Calculated properties

Task: estimate the r2SCAN's bands fitted to HSE06's (with spin-orbit coupling) result for MgZnTe<sub>3</sub> in Pnma (temperature: 600, bands: hse06, carriers: electrons, doping: 19).
Answer: energy gap E<sub>g</sub> of the band structure used, at the HSE06+SOC level 1.43 eV

Q: What does r2SCAN+U give for Lu<sub>7</sub>BiMo<sub>4</sub>O<sub>24</sub> in P1?
A: The net magnetic moment μ is 0.0 μB per atom.

Task: estimate the r²SCAN result for Li<sub>6</sub>Pr<sub>3</sub>Bi<sub>3</sub>Te<sub>4</sub>O<sub>24</sub> in I4<sub>1</sub>32 (remark: 4f levels left out).
Answer: computed band gap 3.9 eV

Q: What does r²SCAN give for CoNiP<sub>4</sub> in P2/m?
A: The net magnetic moment μ is 0.0 μB per atom.

Q: What does HSE06 give for ordered Hg<sub>0.5</sub>Cd<sub>0.5</sub>P<sub>2</sub> in C222<sub>1</sub>?
A: The computed smallest direct gap is 1.05 eV.

Task: estimate the r2SCAN+rVV10 result for BaSrSnS<sub>3</sub> in P3m1.
Answer: bulk modulus B<sub>0</sub> 52 GPa

Q: What does r2SCAN with the coupling to phonons give for LuMoC<sub>2</sub> in P6<sub>3</sub>/mmc?
A: The γ (r2SCAN) is 10.14 mJ/(mol K²).

Q: What does Boltzmann equation in PET-OMat, on a structure that the potential relaxed and DFT didn't give for BaFe<sub>2</sub>O<sub>4</sub> in P2<sub>1</sub> (temperature: 300)?
A: The κ<sub>C</sub>/(κ<sub>P</sub> + κ<sub>C</sub>) at room temperature (phonon BTE, ML potential) is 37.11 %, the fraction of the scattering of heat-carrying phonons arising from four-phonon (4ph) processes at room temperature in a Boltzmann transport calculation with a machine learning interatomic potential (MLIP) is 15.0 %, the phonon MFP at 50% of cumulative κ<sub>L</sub> at room temperature from the Boltzmann transport equation with an MLIP is 13.2 nm, the 300 K lattice thermal conductivity (LTC) along a from the Peierls–Boltzmann equation using a machine-learned potential is 1.19 W/(m·K), the lattice thermal conductivity along the b axis at room temperature from the Boltzmann transport equation with a machine-learning potential is 1.06 W/(m·K) and the c-axis κ<sub>lat</sub> at room temperature from Boltzmann transport with a machine-learned force field is 1.06 W/(m·K).